Computed values

| crystal | space group | system | theory | result |
|---|---|---|---|---|
| SnCd2HgS4 | No. 121 | - | r2SCAN+D3(BJ) | optical transition energy (median) 4.813 eV |
| In3Ga4AlP8 | Pm | - | TASK | optical transition energy (median) 5.433 eV |
| Al4CO4 (aluminum tetraoxycarbide) | No. 36 | - | v2-sregTM | optical transition energy (median) 9.107 eV |
| MgCd3SeTe3 | No. 156 | under biaxial strain of -2.4% in the (0001) plane | PBEsol | optical transition energy (median) 4.348 eV; strain energy 8.856 meV per atom; mean in-plane stress σ_∥ (positive = tensile) -1.761 GPa |